DFT results

- aqueous-phase Si–N bond breaking by HF in silicon nitride modeled by the Si(NH<sub>2</sub>)<sub>2</sub>F-NHSiH<sub>3</sub> cluster, plus 3 explicit H2O, etchant conc. 1 M, proceeding associatively: r2SCAN-D4/SMD//B3LYP-D4 (remark: this method missed its lab check; probably overstates the barrier, as another protonated group would leave first; another path, with a much lower barrier, may be taken instead; ωB97M-V's Si-N barriers are far below those from measured etch rates) Gibbs energy barrier at 25 °C (largest rise from the reactants or any minimum reached first) 53.4 kJ/mol, log10 of the Eyring rate per bond in s⁻¹ (25 °C, 1 mol/L of etchant) 3.4
- amorphous SiO<sub>2</sub> surface bearing 4.1 OH groups per nm², reaction [C3H8Si]H* + RuO4 → [C3H8Si]ORuO2(OH)* at a full inhibitor layer of (dimethylamino)trimethylsilane (bound by SiMe3(NMe2) + H* → SiC3H9* + C2H7N; 2.8 per nm²), supercell area of 1.45 nm²: optB88-vdW//r2SCAN+rVV10 (remark: not checked against measurements; an unconfirmed saddle; one patch of a glass that a learned potential made; the slab has a lower form) transition-state energy (relative to the separated reactants) 0.79 eV, activation barrier (from the adsorbed state) 1.22 eV